Within RPBE//rev-vdW-DF2, Mo((CH3)3CN)2Cl2 adsorbed on Mo(110) (remark: the same calculation in rev-vdW-DF2 missed its lab check; some starts fell apart, so it may be short-lived) is found to have an adsorption energy (negative if bound) of -2.32 eV and a formation energy (against Mo(s), CH4(g), NH3(g), HCl(g) and H2(g)) of 4.52 eV.
Zn(Me-amd)(C2H5) adsorbed on Ir(111) (Me-amd: N,N'-dimethylacetamidinate) was studied in rev-vdW-DF2 (remark: this method missed its lab check on binding energies), where its harmonic free energy of adsorption at 10 Pa (200 °C) equals -1.32 eV, its harmonic free energy of adsorption at 10 Pa (300 °C) equals -0.96 eV and its harmonic free energy of adsorption at 10 Pa (400 °C) equals -0.60 eV.
Within r2SCAN with HSE06 band edges, an arsenic interstitial in B-tantalum pentoxide (optimal growth conditions for doping, As at 0 eV on a chemical-potential scale where the pure element is 0) (remark: a lower state may be missing; an unsure finite-size correction; not checked against measurements) is found to have a formation energy with Fermi level at valence band top (charge +5) of -11.21 eV, a formation energy with Fermi level at valence band top (charge +4) of -7.98 eV and a formation energy with Fermi level in mid gap of 0.64 eV.
1T-TiS2 monolayer, free-standing, with one top-side S point vacancy and one Ru atom was studied in HSE06+rVV10 on r2SCAN+rVV10 geometries (remark: the same calculation in r2SCAN+rVV10 missed its lab check), where its energy relative to the free atom (at the transition state for passing through) equals -2.83 eV and its energy relative to an adatom on the pristine sheet (at the transition state for passing through) equals 1.68 eV.
Within DFT (r2SCAN), amorphous SnO2 (remark: a learned potential made the glass; not checked against measurements) is found to have a mean Sn-O bond length of 2.082 Å, a mean coordination number of Sn of 5.79 and a mean coordination number of O of 2.90.
dissociative ionization of gaseous GeBrI into GeBr + I⁺ + 2 e⁻ by electron impact was studied in r2SCAN-D4//ωB97X-D3(BJ) (remark: not checked against measurements), where its thermochemical threshold energy at 0 K equals 13.18 eV.
Within optB88-vdW//rev-vdW-DF2, H2O2* dissociation to 2 OH* on W(110) (remark: the same calculation in rev-vdW-DF2 missed its lab check; no saddle, as the path falls straight to the products; a reactant or product has no intact minimum) is found to have an energy of the proposed path's top relative to the gas-phase reactant of -2.53 eV.
A C atom (in C2H6In; bonded to 3 H and In; one of 2 alike) of reacted InMe3 (split into C2H6FIn (with F from the slab, with no bond to the surface) and CH3 (on Si)) on Si(100)-(2×1):F with F–Si–Si–F dimers (0.85 nm⁻² coverage) was studied in r2SCAN on r2SCAN+rVV10 geometries (remark: other products may be lower), where its Bader charge of C (ground state) equals -0.34 e, its Bader charge of C (with the core hole, counting its charge) equals -1.22 e, its adsorbate's gain of Bader electrons with the core hole (which overstates the charge transfer) equals 0.12 and its range of the initial-state C 1s shifts over the like atoms (highest less lowest) equals 0.13 eV.
Within r2SCAN-D4/SMD//B3LYP-D4 with no outer waters, the aqueous half-reaction [SbOF2(OH)3]²⁻ + 2 H⁺ + 2 e⁻ ⇌ [SbF2(OH)3]²⁻ + H2O (remark: the same calculation in ωB97M-V/SMD missed its lab check; the method's mean absolute error on like measurements is 0.26 V) is found to have a standard reduction potential vs SHE of 0.32 V.
the gas-phase dissociative ionization e⁻ + AlH(OMe)2 → Al(OMe)2⁺ + H + 2 e⁻ was studied in r2SCAN-D4//ωB97X-D3(BJ) (remark: not checked against measurements), where its thermochemical threshold energy at 0 K equals 10.46 eV.
A Ga atom (neighbours O at 1.85, 1.85 and 1.95 Å; nearest metal Ga at 3.12 Å; 1.79 Å from the defect) with the most spin in its sphere at an O vacancy (charge +1; the missing O was bonded to 2 Ga and 1 Zn; nearest metals Ga at 1.8 Å, Zn at 2.4 Å, Ga at 3.0 Å, Ga at 3.1 Å and Ga at 3.2 Å) in amorphous Ga-Zn-O with Ga:Zn = 2:1 was studied in LAK on r2SCAN geometries (remark: not checked against measurements; a learned potential made the glass; the isotropic part lacks core polarization; this form is never the stable one in HSE06), where its isotropic ⁶⁹Ga hyperfine coupling equals 3433 MHz, its principal ⁶⁹Ga hyperfine value (smallest in size) equals 3349 MHz, its principal ⁶⁹Ga hyperfine value (middle in size) equals 3349 MHz and its principal ⁶⁹Ga hyperfine value (largest in size) equals 3601 MHz.
the rupture of the silicon-silicon dimer bond of SiH-Si by the aqueous OH⁻ anion in a model silicon cluster (a nine-atom cage taken from Si(100) and passivated with hydrogen) (associative attack at 1 molar etchant, with 3 more water molecules included explicitly) was studied in PBE0-D3(BJ)/SMD//B3LYP-D4 (remark: this method missed its lab check), where its Gibbs energy of the product complex relative to the separated reactants (25 °C) equals -44.6 kJ/mol.